DFT results

Formula & Space group & Case & Functional & Length of the most stretched Sr–F bond at 0% shear strain [Å] & Length of the most stretched Sr–F bond at 1.4% shear strain [Å] & Length of the most stretched Sr–F bond at 3.5% shear strain [Å] & Length of the most stretched Sr–F bond at 7% shear strain [Å] & Length of the most stretched Sr–F bond at 10.5% shear strain [Å] & Length of the most stretched Sr–F bond at 14% shear strain [Å] \\
\hline
cubic strontium difluoride & Fm-3m & fluorite phase, (111)[11-2] shear deformation with the remaining strain components free to relax & r²SCAN & 2.507 & 2.514 & 2.527 & 2.548 & 2.572 & 2.598 \\